zinc-blende GaAs (space group F-43m), Zn on Ga's site next to a vacancy of As, charge +2 by r2SCAN meta-GGA → q_Bader(As) averaged over 3 atoms 3.0 Å from the defect center -0.68 e, q_Bader(Ga) averaged over 3 atoms 3.7 Å from the defect center 0.61 e, q_Bader(Ga) averaged over 3 atoms 4.2 Å from the defect center 0.68 e, q_Bader(As) averaged over 2 atoms 4.3 Å from the defect center -0.65 e, q_Bader(Ga) averaged over 3 atoms 4.9 Å from the defect center 0.67 e, q_Bader(As) averaged over 3 atoms 5.3 Å from the defect center -0.66 e